Task: estimate the r2SCAN meta-GGA result for the (201) surface of Sr3CdO4 in Cmmm.
Answer: specific surface energy 0.59 J/m²

Task: estimate the r2SCAN meta-GGA result for the (11-20) surface plane of Ag₂GaInO₄ in P-3m1, trigonal.
Answer: specific surface energy 0.85 J/m²

Task: estimate the r2SCAN+rVV10 result for the (1 1 0) surface plane of Al₂S₂Se₂Zn in C2, monoclinic (remark: may be polar).
Answer: specific surface energy 0.70 J/m²

Task: estimate the r2SCAN meta-GGA result for the (0 0 1) surface plane of LaSiTc in P4/nmm, tetragonal.
Answer: specific surface energy 0.41 J/m²

Q: What does r2SCAN meta-GGA give for the (2-1-12) surface of V6C2N in P-31m?
A: The specific surface energy is 3.07 J/m².

Q: What does r2SCAN meta-GGA give for the (211) surface of BaCu2SnSe4 in Ama2 (remark: may be polar)?
A: The specific surface energy is 0.45 J/m².

Task: estimate the r2SCAN meta-GGA result for the (3 3 1) surface plane of Au₇Pd in Fm-3m, cubic.
Answer: specific surface energy 1.13 J/m²

Task: estimate the r2SCAN+rVV10 result for the (2 2 1) surface plane of AgCl₆Cs₂Sb double perovskite in Fm-3m, cubic.
Answer: specific surface energy 0.32 J/m²

Task: estimate the r2SCAN meta-GGA result for the (0001) surface plane of Ge₂NbNi₂Sc in R3m, rhombohedral (non-spin-polarized) (remark: may be polar).
Answer: specific surface energy 1.81 J/m²

Q: What does r2SCAN meta-GGA give for the (2 1 1) surface plane of V-phase Ni₄Si₇Ti₄ (non-spin-polarized)?
A: The specific surface energy is 2.02 J/m².

Q: What does r2SCAN+rVV10 give for the (1 0 -1) surface plane of Ba₃P₄Sn₂ in P2₁/c, monoclinic?
A: The specific surface energy is 0.56 J/m².

Task: estimate the r2SCAN meta-GGA result for the (10-10) surface of Ca2InTaO6 in R3.
Answer: specific surface energy 1.48 J/m²